First-principles data

| Crystal | Symmetry | Case | Functional | Result |
|---|---|---|---|---|
| AgIn5S8 | P-42m | - | r2SCAN and r2SCAN+rVV10 | electronic permittivity 5.89; ionic permittivity 4.14; refractive index 2.43; birefringence 0.001; reflectance below the gap 0.173; electronic polarisability 52.0 Å³ per formula unit |
| Ba2Zr3O8 | C2/m | - | hybrid DFT (HSE06) | electronic permittivity 3.52; refractive index 1.88; birefringence 0.128; reflectance below the gap 0.093; electronic polarisability 23.6 Å³ per formula unit |
| Ca6Te5Se | C2/m | holes | r2SCAN with spin–orbit coupling | highest power factor over relaxation time (300 K) 5.1 ×10¹⁰ W/(m K² s); highest power factor over relaxation time (600 K) 14 ×10¹⁰ W/(m K² s); highest power factor over relaxation time (900 K) 23 ×10¹⁰ W/(m K² s) |
| Cu2SiSe3 | Cc | - | DFT (r2SCAN) | band gap's slope at 300 K -0.25 meV/K; band gap's zero point shift -61 meV; band gap's shift at 300 K -105 meV; band gap's change from 0 to 300 K -44 meV; mean electronic permittivity 10.30 |